Simulation summary

- Ba2AuN (space group R3m, #160): SevenNet-l3i5 (machine-learned potential) incompressibility 37 GPa
- K2Po (space group Fm-3m, #225): DFT-PBEsol incompressibility 13 GPa
- Sr2Cu2ScAlN2 (space group Imma): DFT-PBEsol incompressibility 71 GPa
- Ca2TiSiSe2O12 (space group C2): MACE-MPA-0 (machine-learned potential) incompressibility 114 GPa